First-principles data

crystal & system & method & remark & Ge 2p core-level shift (CLS) from the mean binding energy inside the Si$_{0.5}$Ge$_{0.5}$ in the absence of the defect [eV] \\
\hline
pseudomorphic Si0.5Ge0.5 on Si(001) & Ge atom (bonded to 4 Si at 2.38 to 2.40 Å; 3.9 Å from the defect's centre; 0.7 Å into the Si0.5Ge0.5 from the interface) at a Si vacancy (charge 0; 2.0 Å into the Si from the interface) in a stack & r2SCAN ΔSCF on HSE06 geometries & atoms' shifts narrowly missed their lab check; one small model of the interface & -0.10 \\